First-principles data

spinel zinc gallium oxide [Fd3̄m], Sc_Ga, substituted fraction x = 1/8 / GAM / computed largest Eg near the Fermi energy 2.461 eV / computed occupied-unoccupied gap 2.461 eV
RuIrO4 [I41md] / MACE-MPA-0 (machine-learned potential) / cell volume per atom 11.0 Å³ per atom
LaIr2CoAl4 [R-3m] / r2SCAN / mean density of states in a window of roughly ±0.4 eV centred on EF 0.398 states/eV per atom
Cd4ZnSeTe4 [Cm], Al substituting for Cd (site 3 of 4), 8.33% Al / vdW-DF2 / computed largest Eg near the Fermi energy 0.407 eV / computed occupied-unoccupied gap 0.000 eV
La₂Cd₂PSbO₂ [P4mm], Si_Sb, substituted fraction x = 1/4 / HSE06 / computed largest Eg near the Fermi energy 1.253 eV / computed occupied-unoccupied gap 0.000 eV
Ti4BTe2 [I4/m], neutral B interstitial, 28-atom cell, from the pure elements / r2SCAN / energy of formation 0.04 eV
ScCoPdAl [F4̄3m] / PBEsol / wavenumber of the lowest-lying optical phonon at the Brillouin zone centre (negative if imaginary) 153.7 cm⁻¹
Y₂Ni₂Ga [Immm] / PBEsol / computed band gap Eg 0.00 eV